Calculated properties

compound	functional	result
anti-ThCr2Si2-type La2BiO2(103)/bcc Mo(110)	r2SCAN+rVV10	work of separation W_sep 2.00 J/m2; shortest nearest-neighbor distance across the interface 2.06 Å; Φ(La2BiO2) − Φ(Mo) -1.10 eV
monoclinic TaTe2(20-1)/bcc Nb(110)	r2SCAN+rVV10	work of separation W_sep 1.81 J/m2; shortest nearest-neighbor distance across the interface 2.69 Å; Φ(TaTe2) − Φ(Nb) 0.21 eV